First-principles data

According to rev-vdW-DF2, Pt3O4 (space group Pm-3n, #223) (remark: open d shells are described poorly without a U) has a top of the phonon spectrum, neglecting LO/TO splitting of 656 cm-1, an E_ZPE of 0.063 eV atom⁻¹ and a lattice vibrational entropy at T = 298 K per mol of formula units of 168.3 J/(mol K).